Task: estimate the r2SCAN result for the Si-Cl pair (Si on Cu's site and Cl on Cu's site) in Cu [Fm-3m] (108-site supercell, 3.09 Å apart, on lattice sites 2.53 Å apart, sharing no host neighbours).
Answer: relaxation volume change ΔV_rel on pairing 0.8 Å^3, max. displacement of a matrix atom 0.18 Å, QTAIM atomic charge q(Si) 0.09 e, shortest silicon-copper distance 2.41 Å, off-center displacement of Si 0.16 Å and QTAIM atomic charge q(Cl) -0.61 e